Task: estimate the PBEsol result for Cd2IrO6Sr in #225.
Answer: volume 15 Å³/atom